## Mg2GeSiO6 (R3), Ga substituting for Si, 1 in 4
PET-OMat-S (machine-learned potential) results
substitution energy E_sub: 3.85 eV

## AlB2-type TaB2, W_{Ta} defect, site fraction 1/8
LDA results
remark: doubtful: it includes the strain energy of another functional's geometry
substitution energy E_sub: 1.79 eV

## tetragonal cobalt zirconium silicide (Co2ZrSi2) (I4/mmm, No. 139), Mo_{Zr} defect, site fraction 1/5
BLYP results
remark: doubtful: it includes the strain energy of another functional's geometry
substitution energy E_sub: 2.70 eV

## CuTi2S4 (I41/amd), Ga substituting for Cu, 1 in 4
GGA-PBEsol results
substitution energy E_sub: 0.01 eV

## HfZrSi2O8 (I-4m2), Al substituting for Si (site 1 of 2), 1 in 6
GGA-PBE results
remark: doubtful
substitution energy E_sub: 2.59 eV

## triclinic indium aluminum arsenide (In5AlAs6) (P1, No. 1), Sn_{In} defect (site 2 of 5), site fraction 1/10
vdW-DF results
remark: doubtful: it includes the strain energy of another functional's geometry
substitution energy E_sub: 0.62 eV

## tetragonal copper cadmium tin telluride (Cu2CdSnTe4) (I-42m, No. 121), Pd_{Cu} defect, site fraction 1/8
SevenNet-l3i5 (machine-learned potential) results
substitution energy E_sub: -0.23 eV

## hexagonal vanadium niobium sulfide (VNbS4) (P-6m2, No. 187), Ru_{Nb} defect, site fraction 1/4
LDA results
remark: doubtful: it includes the strain energy of another functional's geometry
substitution energy E_sub: 0.69 eV